DFT results

tetragonal Ru2NiAl2 (I4mm) (+2.4% strain along the [001] axis, no transverse cell relaxation) was studied in r2SCAN, where its theoretical VBM–CBM gap equals 0.00 eV.

rhombohedral Al2NAs (R-3m) was studied in r2SCAN, where its average DOS within approximately ±0.2 eV of the Fermi level equals 0.300 states/eV per atom.